tetragonal SrSc2Pd3 in P4/mmm, #123 was studied in DFT-r2SCAN, where its worst-axis resistivity scaling figure of merit ρ_0 × λ equals 13.9 ×10⁻¹⁶ Ω m².
Within DFT-r2SCAN, tetragonal Sr4YZn5 in P4/mmm, #123 is found to have a worst-axis resistivity scaling figure of merit ρ_0 × λ of 26.2 ×10⁻¹⁶ Ω m².
orthorhombic CaLa2Pd in Pnma, #62 was studied in DFT-r2SCAN, where its worst-axis resistivity scaling figure of merit ρ_0 × λ equals 43.4 ×10⁻¹⁶ Ω m² and its transport spin polarization equals -5 %.
MoCr2B4 in Immm was studied in DFT-r2SCAN, where its worst-axis resistivity scaling figure of merit ρ_0 × λ equals 22.1 ×10⁻¹⁶ Ω m².
trigonal PtAu2Zn7 in P3m1, #156 was studied in DFT-r2SCAN, where its worst-axis resistivity scaling figure of merit ρ_0 × λ equals 15.1 ×10⁻¹⁶ Ω m².
Within DFT-r2SCAN, orthorhombic Pt2TiGa in Pmmn, #59 is found to have a worst-axis resistivity scaling figure of merit ρ_0 × λ of 18.7 ×10⁻¹⁶ Ω m².
monoclinic NiSbTe3 in C2/m, #12 was studied in r2SCAN+rVV10, where its worst-axis resistivity scaling figure of merit ρ_0 × λ equals 41.8 ×10⁻¹⁶ Ω m².
Within DFT-r2SCAN, monoclinic In2Sn in C2/m, #12 is found to have a worst-axis resistivity scaling figure of merit ρ_0 × λ of 14.0 ×10⁻¹⁶ Ω m².
tetragonal LaBi2Sb in P4/mmm, #123 was studied in r2SCAN+rVV10, where its worst-axis resistivity scaling figure of merit ρ_0 × λ equals 11.2 ×10⁻¹⁶ Ω m².
trigonal Ti8Ga4CN3 in P-3m1, #164 was studied in DFT-r2SCAN, where its worst-axis resistivity scaling figure of merit ρ_0 × λ equals 31.1 ×10⁻¹⁶ Ω m².
orthorhombic Sr2Pd5Sn4 in Fmmm, #69 was studied in DFT-r2SCAN, where its worst-axis resistivity scaling figure of merit ρ_0 × λ equals 24.9 ×10⁻¹⁶ Ω m².
Within DFT-r2SCAN, orthorhombic Zr3Ir in Cmcm, #63 is found to have a worst-axis resistivity scaling figure of merit ρ_0 × λ of 18.4 ×10⁻¹⁶ Ω m².
Within DFT-r2SCAN, hexagonal YSc3 in P-6m2, #187 is found to have a worst-axis resistivity scaling figure of merit ρ_0 × λ of 23.1 ×10⁻¹⁶ Ω m² and a transport spin polarization of 30 %.
Within DFT-r2SCAN, orthorhombic La3Ir2Zn in Pnma, #62 is found to have a worst-axis resistivity scaling figure of merit ρ_0 × λ of 33.2 ×10⁻¹⁶ Ω m².
hexagonal Ti3MnPd2Al3 in P-62m, #189 was studied in DFT-r2SCAN, where its worst-axis resistivity scaling figure of merit ρ_0 × λ equals 24.3 ×10⁻¹⁶ Ω m² and its transport spin polarization equals 11 %.
Within DFT-r2SCAN, Pt3Cu3Zn2 in Pmmm is found to have a worst-axis resistivity scaling figure of merit ρ_0 × λ of 13.8 ×10⁻¹⁶ Ω m².
Within DFT-r2SCAN, trigonal ScZrCu2Sn2 in P3m1, #156 is found to have a worst-axis resistivity scaling figure of merit ρ_0 × λ of 25.8 ×10⁻¹⁶ Ω m².
ZrIn2Sb in P4mm was studied in DFT-r2SCAN, where its worst-axis resistivity scaling figure of merit ρ_0 × λ equals 18.4 ×10⁻¹⁶ Ω m².
orthorhombic MgPt2 in Cmcm, #63 was studied in DFT-r2SCAN, where its worst-axis resistivity scaling figure of merit ρ_0 × λ equals 18.8 ×10⁻¹⁶ Ω m².
Within DFT-r2SCAN, monoclinic La4Pt3Au5 in Pm, #6 is found to have a worst-axis resistivity scaling figure of merit ρ_0 × λ of 30.2 ×10⁻¹⁶ Ω m².
Within DFT-r2SCAN, Pt3GeBi2 in Cmcm is found to have a worst-axis resistivity scaling figure of merit ρ_0 × λ of 19.4 ×10⁻¹⁶ Ω m².
Within DFT-r2SCAN, orthorhombic HfZr2Rh5 in Pbam, #55 is found to have a worst-axis resistivity scaling figure of merit ρ_0 × λ of 29.5 ×10⁻¹⁶ Ω m².
Within DFT-r2SCAN, tetragonal Sr2PdPt4Sb3 in P-4m2, #115 is found to have a worst-axis resistivity scaling figure of merit ρ_0 × λ of 27.8 ×10⁻¹⁶ Ω m².
Ti3NSe in Cmcm was studied in DFT-r2SCAN, where its worst-axis resistivity scaling figure of merit ρ_0 × λ equals 20.2 ×10⁻¹⁶ Ω m².